transition-state theory with Eckart tunneling on r2SCAN-D4//ωB97X-D3(BJ) run on gas-phase protolysis Sc(MeCp)3 + HI → Sc(MeCp)2I + MeCpH, MeCpH: 1-methylcyclopentadiene (remark: the same calculation in ωB97M-V missed its lab check on rates) finished: log10 rate constant (cm3 molecule-1 s-1, 100 °C, high-P limit) = -13.2, log10 rate constant (cm3 molecule-1 s-1, 200 °C, high-P limit) = -13.4, log10 rate constant (cm3 molecule-1 s-1, 300 °C, high-P limit) = -13.4, log10 rate constant (cm3 molecule-1 s-1, 400 °C, high-P limit) = -13.5
transition-state theory with Eckart tunneling on PW6B95-D3(BJ)//ωB97X-D3(BJ) run on abstraction reaction Ni(dmap)2 + CH₃ -> Ni(CH₃N(CH₂)CH₂CH(CH₃)O)(dmap) + CH₄ (gas phase), dmap: 1-dimethylamino-2-propoxide (remark: not checked against measurements; spin-contaminated) finished: log10 rate constant (cm3 molecule-1 s-1, 100 °C, high-P limit) = -17.4, log10 rate constant (cm3 molecule-1 s-1, 200 °C, high-P limit) = -16.6, log10 rate constant (cm3 molecule-1 s-1, 300 °C, high-P limit) = -16.1, log10 rate constant (cm3 molecule-1 s-1, 400 °C, high-P limit) = -15.6
transition-state theory with Eckart tunneling on PW6B95-D3(BJ)//ωB97X-D3(BJ) run on exchange reaction RhCl₃(g) + SiH₂I₂(g) → RhCl₂I(g) + SiH₂ClI(g) (remark: not checked against measurements; a ground state's spin is unsure; needs a change of spin, so may be far slower; overstated, as the saddle lies below the reactants) finished: log10 of the high-pressure rate constant k∞ (cm³ molecule⁻¹ s⁻¹) on the singlet potential energy surface at T = 100 °C = -9.7, log10 of the high-pressure rate constant k∞ (cm³ molecule⁻¹ s⁻¹) on the singlet potential energy surface at T = 200 °C = -9.7, log10 of the high-pressure rate constant k∞ (cm³ molecule⁻¹ s⁻¹) on the singlet potential energy surface at T = 300 °C = -10.0, log10 of the high-pressure rate constant k∞ (cm³ molecule⁻¹ s⁻¹) on the singlet potential energy surface at T = 400 °C = -10.7
transition-state theory with Eckart tunneling on r2SCAN-D4//ωB97X-D3(BJ) run on the gas-phase protolysis MoO2Cl2 + CH3SH → MoO2(CH3S)Cl + HCl (remark: the same calculation in ωB97M-V missed its lab check on rates) finished: log10 rate constant (cm3 molecule-1 s-1, 100 °C, high-P limit) = -20.6, log10 rate constant (cm3 molecule-1 s-1, 200 °C, high-P limit) = -19.3, log10 rate constant (cm3 molecule-1 s-1, 300 °C, high-P limit) = -18.4, log10 rate constant (cm3 molecule-1 s-1, 400 °C, high-P limit) = -17.8
transition-state theory with Eckart tunneling on PW6B95-D3(BJ)//ωB97X-D3(BJ) run on gas-phase reaction Hf(MeCp)2(CH3)2 + cyclo[NHSiH2NHSiH2] → Hf(NHSiH2NHSiH2(cyclo[C(CH3)CHCHCHCH]))(MeCp)(CH3)2, second reactant: a molecular model of a silazane ring of two Si; surface modeled: silicon nitride (remark: not checked against measurements; a structure keeps a stray imaginary mode; a lower saddle may exist) finished: log10 rate constant (cm3 molecule-1 s-1, 100 °C, high-P limit) = -34.6, log10 rate constant (cm3 molecule-1 s-1, 200 °C, high-P limit) = -30.8, log10 rate constant (cm3 molecule-1 s-1, 300 °C, high-P limit) = -28.2, log10 rate constant (cm3 molecule-1 s-1, 400 °C, high-P limit) = -26.4
transition-state theory with Eckart tunneling on ωB97M-V//ωB97X-D3(BJ) run on gas-phase protolysis ScCp2Cl + HCOOH → Sc(HCOO)Cp2 + HCl (remark: this method missed its lab check on rates; overstated, as the saddle lies below the reactants) finished: log10 rate constant (cm3 molecule-1 s-1, 100 °C, high-P limit) = -12.2, log10 rate constant (cm3 molecule-1 s-1, 200 °C, high-P limit) = -12.9, log10 rate constant (cm3 molecule-1 s-1, 300 °C, high-P limit) = -13.3, log10 rate constant (cm3 molecule-1 s-1, 400 °C, high-P limit) = -13.6
transition-state theory with Eckart tunneling on PBE0-D3(BJ)//ωB97X-D3(BJ) run on protonolysis reaction TaF₅ + CH₃C(O)OH → Ta(CH₃C(O)O)F₄ + HF in the gas phase (remark: the same calculation in ωB97M-V missed its lab check on rates; overstated, as the saddle lies below the reactants) finished: log10 rate constant (cm3 molecule-1 s-1, 100 °C, high-P limit) = -13.6, log10 rate constant (cm3 molecule-1 s-1, 200 °C, high-P limit) = -13.9, log10 rate constant (cm3 molecule-1 s-1, 300 °C, high-P limit) = -14.0, log10 rate constant (cm3 molecule-1 s-1, 400 °C, high-P limit) = -14.1
transition-state theory with Eckart tunneling on r2SCAN-D4//ωB97X-D3(BJ) run on gas-phase abstraction Pt(CH3)3Cp + NH2 → Pt(CH2)(CH3)2Cp + NH3 (remark: not checked against measurements) finished: log10 rate constant (cm3 molecule-1 s-1, 100 °C, high-P limit) = -13.8, log10 rate constant (cm3 molecule-1 s-1, 200 °C, high-P limit) = -13.7, log10 rate constant (cm3 molecule-1 s-1, 300 °C, high-P limit) = -13.6, log10 rate constant (cm3 molecule-1 s-1, 400 °C, high-P limit) = -13.5
transition-state theory with Eckart tunneling on PBE0-D3(BJ)//ωB97X-D3(BJ) run on homogeneous gas-phase protolytic reaction between Ru(OH)₂F₃ and H₂O producing Ru(OH)₃F₂ and HF (remark: the same calculation in ωB97M-V missed its lab check on rates) finished: log10 rate constant (cm3 molecule-1 s-1, 100 °C, high-P limit) = -14.5, log10 rate constant (cm3 molecule-1 s-1, 200 °C, high-P limit) = -14.3, log10 rate constant (cm3 molecule-1 s-1, 300 °C, high-P limit) = -14.2, log10 rate constant (cm3 molecule-1 s-1, 400 °C, high-P limit) = -14.1
transition-state theory with Eckart tunneling on PW6B95-D3(BJ)//ωB97X-D3(BJ) run on the gas-phase protolysis Ru(CH2CHCH2)2(cod) + N2H4 → Ru(CH2CHCH2)(NH2NH)(cod) + CH3CHCH2, cod: 1,5-cyclooctadiene (remark: the same calculation in ωB97M-V missed its lab check on rates; a far lower saddle may exist) finished: log10 rate constant (cm3 molecule-1 s-1, 100 °C, high-P limit) = -27.9, log10 rate constant (cm3 molecule-1 s-1, 200 °C, high-P limit) = -25.1, log10 rate constant (cm3 molecule-1 s-1, 300 °C, high-P limit) = -23.3, log10 rate constant (cm3 molecule-1 s-1, 400 °C, high-P limit) = -21.9
transition-state theory with Eckart tunneling on r2SCAN-D4//ωB97X-D3(BJ) run on gas-phase abstraction Sc(Me-amd)3 + CH3 → Sc(CH3NC(CH2)NCH3)(Me-amd)2 + CH4, Me-amd: N,N'-dimethylacetamidinate (remark: not checked against measurements) finished: log10 rate constant (cm3 molecule-1 s-1, 100 °C, high-P limit) = -16.2, log10 rate constant (cm3 molecule-1 s-1, 200 °C, high-P limit) = -15.7, log10 rate constant (cm3 molecule-1 s-1, 300 °C, high-P limit) = -15.3, log10 rate constant (cm3 molecule-1 s-1, 400 °C, high-P limit) = -15.0
transition-state theory with Eckart tunneling on PBE0-D3(BJ)//ωB97X-D3(BJ) run on the gas-phase protolysis Ni(CH2CHCH2)Cp + CH3C(O)OH → Ni(CH2CHCH2)(CH3C(O)O) + CpH (remark: the same calculation in ωB97M-V missed its lab check on rates; part of the path wasn't followed, so the barrier may be higher) finished: log10 rate constant (cm3 molecule-1 s-1, 100 °C, high-P limit) = -22.1, log10 rate constant (cm3 molecule-1 s-1, 200 °C, high-P limit) = -20.7, log10 rate constant (cm3 molecule-1 s-1, 300 °C, high-P limit) = -19.7, log10 rate constant (cm3 molecule-1 s-1, 400 °C, high-P limit) = -19.0
transition-state theory with Eckart tunneling on PBE0-D3(BJ)//ωB97X-D3(BJ) run on homogeneous gas-phase protolytic reaction between IrF₆ and H₂O₂ producing Ir(OOH)F₅ and HF (remark: the same calculation in ωB97M-V missed its lab check on rates; needs a change of spin, so may be far slower; overstated, as the saddle lies below the reactants; strong spin-orbit coupling is left out) finished: log10 of the second-order rate constant (cm^3 molecule^-1 s^-1) for the S = 3/2 pathway at 100 °C in the infinite-pressure limit = -15.1, log10 of the second-order rate constant (cm^3 molecule^-1 s^-1) for the S = 3/2 pathway at 200 °C in the infinite-pressure limit = -14.4, log10 of the second-order rate constant (cm^3 molecule^-1 s^-1) for the S = 3/2 pathway at 300 °C in the infinite-pressure limit = -14.0, log10 of the second-order rate constant (cm^3 molecule^-1 s^-1) for the S = 3/2 pathway at 400 °C in the infinite-pressure limit = -13.7
transition-state theory with Eckart tunneling on r2SCAN-D4//ωB97X-D3(BJ) run on gas-phase ligand exchange Mo((CH3)3CN)2(N(CH3)2)2 + SiH2Cl2 → Mo((CH3)3CN)2(N(CH3)2)Cl + SiH2ClN(CH3)2 (remark: not checked against measurements; overstated, as the saddle lies below the reactants) finished: log10 rate constant (cm3 molecule-1 s-1, 100 °C, high-P limit) = -19.2, log10 rate constant (cm3 molecule-1 s-1, 200 °C, high-P limit) = -18.9, log10 rate constant (cm3 molecule-1 s-1, 300 °C, high-P limit) = -18.6, log10 rate constant (cm3 molecule-1 s-1, 400 °C, high-P limit) = -18.4
transition-state theory with Eckart tunneling on ωB97M-V//ωB97X-D3(BJ) run on the gas-phase protolysis Hf(N(CH3)2)4 + N2H4 → Hf(N(CH3)2)3(NH2NH) + HN(CH3)2 (remark: this method missed its lab check on rates; overstated, as the saddle lies below the reactants) finished: log10 rate constant (cm3 molecule-1 s-1, 100 °C, high-P limit) = -13.2, log10 rate constant (cm3 molecule-1 s-1, 200 °C, high-P limit) = -13.6, log10 rate constant (cm3 molecule-1 s-1, 300 °C, high-P limit) = -13.9, log10 rate constant (cm3 molecule-1 s-1, 400 °C, high-P limit) = -14.0
transition-state theory with Eckart tunneling on PW6B95-D3(BJ)//ωB97X-D3(BJ) run on exchange reaction WBr₅(g) + TiCl₄(g) → WBr₄Cl(g) + TiBrCl₃(g) (remark: not checked against measurements; overstated, as the saddle lies below the reactants; strong spin-orbit coupling is left out) finished: log10 rate constant (cm3 molecule-1 s-1, 100 °C, high-P limit) = -13.1, log10 rate constant (cm3 molecule-1 s-1, 200 °C, high-P limit) = -13.7, log10 rate constant (cm3 molecule-1 s-1, 300 °C, high-P limit) = -14.1, log10 rate constant (cm3 molecule-1 s-1, 400 °C, high-P limit) = -14.4
transition-state theory with Eckart tunneling on r2SCAN-D4//ωB97X-D3(BJ) run on oxidative addition Ir(CH₂CHCH₂)(CO)₂(g) + SiH₄(g) → IrH(CH₂CHCH₂)(SiH₃)(CO)₂(g) (remark: the same calculation in ωB97M-V missed its lab check on rates; overstated, as the saddle lies below the reactants; may be far slower at low pressure) finished: log10 rate constant (cm3 molecule-1 s-1, 100 °C, high-P limit) = -12.8, log10 rate constant (cm3 molecule-1 s-1, 200 °C, high-P limit) = -12.8, log10 rate constant (cm3 molecule-1 s-1, 300 °C, high-P limit) = -12.7, log10 rate constant (cm3 molecule-1 s-1, 400 °C, high-P limit) = -12.7
transition-state theory with Eckart tunneling on CCSD(T)//ωB97X-D3(BJ) run on homogeneous gas-phase protolytic reaction between TaCl₅ and CH₃CH₂OH producing Ta(CH₃CH₂O)Cl₄ and HCl (remark: the same calculation in ωB97M-V missed its lab check on rates; overstated, as the saddle lies below the reactants; its basis overbinds saddles with such heavy atoms, so the barrier is probably too low) finished: log10 rate constant (cm3 molecule-1 s-1, 100 °C, high-P limit) = -12.5, log10 rate constant (cm3 molecule-1 s-1, 200 °C, high-P limit) = -12.9, log10 rate constant (cm3 molecule-1 s-1, 300 °C, high-P limit) = -13.2, log10 rate constant (cm3 molecule-1 s-1, 400 °C, high-P limit) = -13.3
transition-state theory with Eckart tunneling on PW6B95-D3(BJ)//ωB97X-D3(BJ) run on gas-phase addition MoO2Br2 + SiH3N(CH3)2 → MoO(N(CH3)2)(SiH3O)Br2 (remark: not checked against measurements; may be far slower at low pressure) finished: log10 rate constant (cm3 molecule-1 s-1, 100 °C, high-P limit) = -18.6, log10 rate constant (cm3 molecule-1 s-1, 200 °C, high-P limit) = -18.1, log10 rate constant (cm3 molecule-1 s-1, 300 °C, high-P limit) = -17.8, log10 rate constant (cm3 molecule-1 s-1, 400 °C, high-P limit) = -17.6
transition-state theory with Eckart tunneling on PW6B95-D3(BJ)//ωB97X-D3(BJ) run on homogeneous gas-phase protolytic reaction between SiHCl₂I and HI producing SiHClI₂ and HCl (remark: the same calculation in ωB97M-V missed its lab check on rates) finished: log10 rate constant (cm3 molecule-1 s-1, 100 °C, high-P limit) = -35.3, log10 rate constant (cm3 molecule-1 s-1, 200 °C, high-P limit) = -30.6, log10 rate constant (cm3 molecule-1 s-1, 300 °C, high-P limit) = -27.6, log10 rate constant (cm3 molecule-1 s-1, 400 °C, high-P limit) = -25.4
transition-state theory with Eckart tunneling on PW6B95-D3(BJ)//ωB97X-D3(BJ) run on gas-phase protolysis Ti(N(CH3)2)3Cp + HI → Ti(N(CH3)2)3I + CpH (remark: the same calculation in ωB97M-V missed its lab check on rates; a far lower saddle may exist) finished: log10 rate constant (cm3 molecule-1 s-1, 100 °C, high-P limit) = -27.4, log10 rate constant (cm3 molecule-1 s-1, 200 °C, high-P limit) = -24.6, log10 rate constant (cm3 molecule-1 s-1, 300 °C, high-P limit) = -22.7, log10 rate constant (cm3 molecule-1 s-1, 400 °C, high-P limit) = -21.4
transition-state theory with Eckart tunneling on PBE0-D3(BJ)//ωB97X-D3(BJ) run on gas-phase protolysis Sc(Me-amd)3 + H2O2 → Sc(Me-amd)2(OOH) + HMe-amd, HMe-amd: N,N'-dimethylacetamidine, Me-amd: N,N'-dimethylacetamidinate (remark: the same calculation in ωB97M-V missed its lab check on rates; overstated, as the saddle lies below the reactants) finished: log10 rate constant (cm3 molecule-1 s-1, 100 °C, high-P limit) = -9.5, log10 rate constant (cm3 molecule-1 s-1, 200 °C, high-P limit) = -10.3, log10 rate constant (cm3 molecule-1 s-1, 300 °C, high-P limit) = -11.2, log10 rate constant (cm3 molecule-1 s-1, 400 °C, high-P limit) = -11.8
transition-state theory with Eckart tunneling on PBE0-D3(BJ)//ωB97X-D3(BJ) run on the gas-phase abstraction Pt(acac)2 + O → Pt(CH3C(O)CHC(CH2)O)(acac) + OH, acac: acetylacetonate (remark: not checked against measurements) finished: log10 rate constant (cm3 molecule-1 s-1, 100 °C, high-P limit) = -11.9, log10 rate constant (cm3 molecule-1 s-1, 200 °C, high-P limit) = -11.8, log10 rate constant (cm3 molecule-1 s-1, 300 °C, high-P limit) = -11.7, log10 rate constant (cm3 molecule-1 s-1, 400 °C, high-P limit) = -11.6
transition-state theory with Eckart tunneling on PBE0-D3(BJ)//ωB97X-D3(BJ) run on gas-phase reaction Hf(MeCp)2(CH3)2 + Si(O)(OSiH3)2 → Hf(OSi(OSiH3)2(cyclo[C(CH3)CHCHCHCH]))(MeCp)(CH3)2, second reactant: a molecular model of a silanone, which is an Si=O; surface modeled: silica (remark: not checked against measurements; a lower saddle may exist) finished: log10 rate constant (cm3 molecule-1 s-1, 100 °C, high-P limit) = -21.3, log10 rate constant (cm3 molecule-1 s-1, 200 °C, high-P limit) = -20.6, log10 rate constant (cm3 molecule-1 s-1, 300 °C, high-P limit) = -20.1, log10 rate constant (cm3 molecule-1 s-1, 400 °C, high-P limit) = -19.7